Compound  Space group  System  Functional  Average transverse strain [%]
Mg2HfTiO6  R3  +0.75% uniaxial strain along [0001]  r²SCAN  -0.171
Ba3OS2  P-3m1  +1.6% uniaxial strain along [1-100]  HSE  -0.551
cinnabar (mercury sulfide)  P3_221  -0.75% uniaxial strain parallel to [0001]  r2SCAN+D3(BJ)  0.257
tetragonal Ge1 Si7  P-4m2  -3% uniaxial strain parallel to [001]  r²SCAN  0.844
rhombohedral Ir1 La6 O12  R-3  +0.8% uniaxial strain parallel to [0001]  HSE  -0.230
rhombohedral Al1 As1 Ga1 P1  R3m  -1% uniaxial strain parallel to [0001]  r²SCAN  0.195
trigonal Hf2 S2 Se4 Sn1  P3m1  +2% uniaxial strain parallel to [11-20]  r2SCAN+D3(BJ)  -0.430
1T-silicon ditelluride  -  +1% uniaxial strain parallel to [11-20]  r2SCAN+D3(BJ)  -0.390
SnSi5  I-4m2  +1.5% uniaxial strain along [001]  r²SCAN  -0.398
3R-copper aluminum oxide  -  +2% uniaxial strain parallel to [0001]  r²SCAN  -0.396
trigonal Al2 In1 N3  P3m1  +3% uniaxial strain parallel to [0001]  r²SCAN  -0.545
BeZnTe2  P-4m2  +0.8% uniaxial strain along [110]  r²SCAN  -0.240
ZnTe  P6422  -1.6% uniaxial strain along [1-100]  r²SCAN  0.423
ScTlSnBr6  P312  -1.5% uniaxial strain along [1-100]  r²SCAN  0.704
monoclinic Al2 Ga2 S7 Sr2 Te1  Cm  +1.2% uniaxial strain parallel to [100]  r²SCAN  -0.242
trigonal Se  P3121  +3% uniaxial strain along [0001]  r2SCAN+D3(BJ)  -2.081
BaZnO2  P3121  -1% uniaxial strain along [1-100]  HSE  0.343
trigonal H2 Mg2 O3  P-3m1  -1% uniaxial strain parallel to [11-20]  HSE06+D3  0.180
monoclinic Nb1 O7 Sn2 Ta1  Cm  +3% uniaxial strain parallel to [001]  r²SCAN  -0.842
β-Sn  I41/amd  +1.5% uniaxial strain along [110]  r²SCAN  -0.471
Ga3AlN2P2  P3m1  +1.5% uniaxial strain along [11-20]  GGA-PBEsol  -0.417
tetragonal Ag2 Hg1 S4 Sn1  I-42m  +1% uniaxial strain parallel to [001]  r²SCAN  -0.430
trigonal Ag2 Al4 Cu1 Ir1  P3m1  -1.6% uniaxial strain parallel to [11-20]  r²SCAN  0.596
BaNiO3  P63mc  +1.5% uniaxial strain along [11-20]  GGA-PBEsol  -0.320
calcite-type gallium borate  -  +1.6% uniaxial strain parallel to [0001]  GGA-PBEsol  -0.289
tetragonal Hf5 Pt3  P-4m2  +2% uniaxial strain parallel to [001]  r²SCAN  -0.520
2H-molybdenum ditelluride  P6_3/mmc  -0.5% uniaxial strain parallel to [0001]  r2SCAN+rVV10  0.042
alpha-quartz silica  P3_221  +1.5% uniaxial strain parallel to [0001]  r²SCAN  -0.154
rhombohedral Fr1 Se2 Y1  R-3m  -0.8% uniaxial strain parallel to [11-20]  HSE  0.194
trigonal Hg2 Mg4 Se1 Te5  P3m1  -0.8% uniaxial strain parallel to [11-20]  r²SCAN  0.272
trigonal Hf1 Se10 Zr4  P-3m1  +2% uniaxial strain parallel to [11-20]  r2SCAN+rVV10  -0.401
trigonal C2 N1 Ti3  P-3m1  +1.6% uniaxial strain parallel to [1-100]  r²SCAN  -0.295